intermetallic Mn₃Co₄Ga in Im3̄m, cubic (elements: metals) was studied in r2SCAN, where its formation energy of the most stable exchange antisite pair equals -0.42 eV.
Within r2SCAN+rVV10, tripotassium orthovanadate in I4̄2m, tetragonal is found to have a D_calc of 2.67 g/cm^3, a decomposition energy ΔEd (compound minus competing phases) of 59 meV atom⁻¹ and an E_coh per atom of 4.72 eV/atom.
Zr₃GeO₈ in I4̄2m, tetragonal was studied in HSE06, where its calculated direct band gap equals 5.97 eV, its calculated E_gap with SO coupling equals 5.77 eV, its D_calc equals 6.03 g/cm^3 and its decomposition energy ΔEd (compound minus competing phases) equals 6 meV atom⁻¹.
Within HSE06, strontium aluminum selenide (SrAl₂Se₄) in Cccm, orthorhombic is found to have a calculated direct band gap of 4.07 eV and a calculated E_gap with SO coupling of 3.99 eV.